## ScCu3In2O6 in C2/m
SevenNet-0+D3(BJ) (machine-learned potential) results
formation enthalpy: -1.58 eV per atom

## Ag2CoSn in F-43m
optB88-vdW results
remark: doubtful: it includes the strain energy of another functional's geometry
formation enthalpy: 0.30 eV per atom

## TaNbMn4 in F-43m
DFT (LDA) results
remark: doubtful: it includes the strain energy of another functional's geometry
formation enthalpy: -0.22 eV per atom

## HfZrGe2O8 in I-4m2
DFT (PBEsol) results
formation enthalpy: -2.69 eV per atom

## Na2LiScCl6 in Fm-3m
DFT (PBE) results
formation enthalpy: -1.88 eV per atom

## CuNiRh2F12 in P-1
AM05 results
remark: doubtful: it includes the strain energy of another functional's geometry
formation enthalpy: -1.53 eV per atom

## Mg3ZnO4 in Cmmm
RPBE results
formation enthalpy: -2.40 eV per atom

## Hf4BNS2 in P-3m1
DFT (PBEsol) results
formation enthalpy: -1.52 eV per atom

## AgPdSn in I4/mmm
PET-OMat-S (machine-learned potential) results
formation enthalpy: -0.27 eV per atom

## HfVH3 in Cmcm
MACE-MPA-0 (machine-learned potential) results
formation enthalpy: -0.32 eV per atom

## H4MgCdO4 in C2/m
PBE+D3(BJ) results
formation enthalpy: -1.43 eV per atom

## Zr6CN5 in C2/m
DFT (PBEsol) results
formation enthalpy: -1.82 eV per atom

## W2Ni in Fm-3m
DFT (r2SCAN) results
formation enthalpy: 0.84 eV per atom

## WMoSe4 in P-6m2
SevenNet-l3i5 (machine-learned potential) results
remark: doubtful: it includes the strain energy of another functional's geometry
formation enthalpy: -0.60 eV per atom

## La6ZnAlC2 in P4/mmm
DFT (PBEsol) results
formation enthalpy: -0.10 eV per atom

## ScPb2VO6 in Amm2
DFT (LDA) results
formation enthalpy: -2.51 eV per atom